Computed values

r²SCAN predicts that Si3N4 (space group P63/m) (β-Si3N4-type structure, in compression along [0001], other stresses relaxed) has a Si-N bond length (most elongated or least shortened bond) under a compressive strain of 0% of 1.729 Å, a Si-N bond length (most elongated or least shortened bond) under a compressive strain of 0.8% of 1.729 Å, a Si-N bond length (most elongated or least shortened bond) under a compressive strain of 2% of 1.729 Å, a Si-N bond length (most elongated or least shortened bond) under a compressive strain of 4% of 1.729 Å, a Si-N bond length (most elongated or least shortened bond) under a compressive strain of 6% of 1.729 Å and a Si-N bond length (most elongated or least shortened bond) under a compressive strain of 8% of 1.728 Å.